Simulation summary

AgCuGa2Se4 [I-4], Zn substituting for Ag, 1 in 4 / PBE+D3(BJ) (remark: doubtful: it includes the strain energy of another functional's geometry) / substitution energy: -0.02 eV
Pb<sub>2</sub>Pd [I4/mcm], Pt incorporated on the Pd sublattice (Pt<sub>Pd</sub>), 1 out of 8 / SevenNet-0 (machine-learned potential) / substitution energy: 0.24 eV
Li<sub>2</sub>Si [R-3m], As incorporated on the Si sublattice (As<sub>Si</sub>), 1 out of 8 / PBE (remark: doubtful: it includes the strain energy of another functional's geometry) / substitution energy: -0.99 eV
TiSiC2 [P3m1], Nb substituting for Ti (site 2 of 3), 1 in 9 / MACE-MPA-0 (machine-learned potential) / substitution energy: 0.39 eV
GaSb, Mg incorporated on the Ga sublattice (Mg<sub>Ga</sub>), 1 out of 16 / PBE+D3(BJ) (remark: doubtful: it includes the strain energy of another functional's geometry) / substitution energy: 0.20 eV
HPSr<sub>2</sub> [P3m1], Ba incorporated on the Sr sublattice (Ba<sub>Sr</sub>) (6-fold site), 1 out of 18 / PBEsol / substitution energy: -0.03 eV
fcc Co, Zn substitutional (Zn<sub>Co</sub>), 1 out of 27 / PBEsol (remark: doubtful) / substitution energy: -0.03 eV
PdSeTe [P3m1], P incorporated on the Se sublattice (P<sub>Se</sub>), 1 out of 9 / PBE / substitution energy: 0.59 eV
AlIn<sub>2</sub>O<sub>6</sub>Sc [R3], Sn incorporated on the Al sublattice (Sn<sub>Al</sub>), 1 out of 4 / PBEsol / substitution energy: 4.65 eV
S<sub>4</sub>SeTeZn<sub>6</sub> [P3m1], Sb incorporated on the Te sublattice (Sb<sub>Te</sub>), 1 out of 4 / PBEsol / substitution energy: 0.96 eV
FLi, S incorporated on the F sublattice (S<sub>F</sub>), 1 out of 27 / PBE / substitution energy: 7.40 eV
Al<sub>2</sub>BGaP<sub>4</sub> [Pmm2], Si incorporated on the B sublattice (Si<sub>B</sub>), 1 out of 4 / PBEsol+D3 (remark: doubtful: it includes the strain energy of another functional's geometry) / substitution energy: -0.67 eV
orthorhombic Te<sub>2</sub>W, I incorporated on the Te sublattice (I<sub>Te</sub>) (site 3 of 4), 1 out of 16 / PBE+D3(BJ) / substitution energy: 0.29 eV
In2SbBi, Si substituting for Bi (site 2 of 3) in a sheet, 1 in 6 / LDA (remark: doubtful: it includes the strain energy of another functional's geometry) / substitution energy: 1.22 eV
ordered Sc<sub>0.8</sub>Al<sub>0.2</sub>N [R-3m], Hg incorporated on the Al sublattice (Hg<sub>Al</sub>), 1 out of 4 / PBEsol / substitution energy: 6.75 eV
cubic Na<sub>2</sub>O<sub>4</sub>W, vanadium incorporated on the W sublattice, 1 out of 4 / vdW-DF (remark: doubtful: it includes the strain energy of another functional's geometry) / substitution energy: 1.78 eV